Simulation summary

| Compound | Space group | Method | Remark | Result | measured |
|---|---|---|---|---|---|
| Cu$_{3}$Zn$_{2}$Al | Cmmm, no. 65 | r2SCAN | - | V$_{zz}$(Zn) 0.23 ×10²¹ V/m²; zinc electric field gradient (EFG) asymmetry parameter 0.26; Zn quadrupolar coupling constant C$_{Q}$ (absolute value) 0.680 MHz; frequency of the uppermost Zn NQR line 0.201 MHz; V$_{zz}$(Al) 0.21 ×10²¹ V/m²; aluminum electric field gradient (EFG) asymmetry parameter 0.53 | - |
| Fe$_{3}$Al | P6$_{3}$/mmc, no. 194 | r2SCAN | - | real permittivity ε′ at 633 nm -5.1; ε$_{2}$ at 633 nm 25 | - |
| Ba$_{2}$Ag$_{15}$Ga$_{2}$ | R$\bar{3}$m, no. 166 | r2SCAN | - | formation energy -0.1 eV atom⁻¹ | - |
| V3Zn2C | P4132 | r2SCAN | - | real permittivity ε′ at 633 nm -0.08; ε$_{2}$ at 633 nm 22 | - |
| Sb$_{5}$Se | Imm2, no. 44 | r²SCAN+rVV10 | - | modulus of rigidity 18.1 GPa; Young's modulus 47.5 GPa; Poisson ratio 0.31; crystallographic density D$_{x}$ 6.56 g cm⁻³; bulk modulus 41.9 GPa; elastic anisotropy (universal index) 4.9 | - |
| CaW$_{2}$O$_{6}$ | C2/m, no. 12 | r²SCAN+U | - | elastic constant C$_{44}$ 38.2 GPa; elastic constant C$_{55}$ 47.2 GPa; elastic constant C$_{66}$ 68.5 GPa; elastic constant C$_{15}$ -14.9 GPa; elastic constant C$_{25}$ 5.6 GPa; elastic constant C$_{35}$ -0.1 GPa | - |
| Sc$_{3}$Np(BO$_{3}$)$_{4}$ | R3, no. 146 | r²SCAN+U | - | d$_{NN}$(B–O) 1.37 angstrom; d$_{NN}$(Sc–O) 2.05 angstrom; d$_{NN}$(Np–O) 2.45 angstrom | - |
| Ba$_{2}$NiBiN | P4/mmm, no. 123 | r²SCAN+rVV10 | - | V$_{zz}$(Ba) 20.1 ×10²¹ V/m²; barium electric field gradient (EFG) asymmetry parameter 0.08; Ba quadrupolar coupling constant C$_{Q}$ (absolute value) 115 MHz; frequency of the uppermost Ba NQR line 57.4 MHz; V$_{zz}$(Ni) -0.39 ×10²¹ V/m²; nickel electric field gradient (EFG) asymmetry parameter 0.00 | - |
| LaNiRh | P-6m2 | r2SCAN | - | abs. cross section per particle volume (small sphere in water, 400–700 nm) 11 μm²/μm³; abs. cross section per particle volume (small sphere in water, 700–1350 nm) 3.1 μm²/μm³ | - |
| Sc4CoRh3 | P4/mmm | r2SCAN | - | plasma energy 3.62 eV; Fermi-surface rms average of v$_{F}$ 5.19 ×10⁵ m/s; bulk resistivity × electron mean free path 21.7 ×10⁻¹⁶ Ω m²; smallest intraband plasma frequency 3.34 eV; max. plasma freq. 4.12 eV; figure of merit ρλ along the optimal transport axis 18.0 ×10⁻¹⁶ Ω m² | - |
| Ni$_{2}$O$_{3}$ | Ia$\bar{3}$, no. 206 | r²SCAN+U | - | modulus of rigidity 86.0 GPa; Young's modulus 224 GPa; Poisson ratio 0.30; crystallographic density D$_{x}$ 5.81 g cm⁻³; bulk modulus 187 GPa; elastic anisotropy (universal index) 0.00 | Ni2O3 (phase not stated): density = 4.83 g/cm³ |
| YIr2 | P63/mmc | r2SCAN | - | spectral width of the hyperbolic regime 0.00 eV; absorptive part ε$_{2}$ of the interband dielectric function averaged from 800 to 2500 nm 60 | - |
| W$_{3}$O$_{8}$ | Cmmm, no. 65 | r²SCAN+U | - | worst-axis ρ$_{0λ}$ 259 ×10⁻¹⁶ Ω m²; current spin polarization 100 % | - |
| HfTa$_{3}$Co$_{2}$ | Fmm2, no. 42 | r2SCAN | metallic, and in good metals electrons carry most of the heat | B/G 3.49; longitudinal speed of sound 4.44 km/s; transverse sound velocity 2.02 km/s; mean acoustic wave velocity 2.28 km/s; Debye temp. 271 K; minimal lattice thermal conductivity (k$_{min}$) 0.75 W/(m K) | - |
| Ho$_{5}$PdBi$_{2}$ | Pnma, no. 62 | r²SCAN+rVV10 | - | N(E$_{F}$) 0.54 per eV per atom | - |
| Au8Ga2Si | C2/m | r2SCAN | - | calculated SOC-corrected band gap 0.00 eV | - |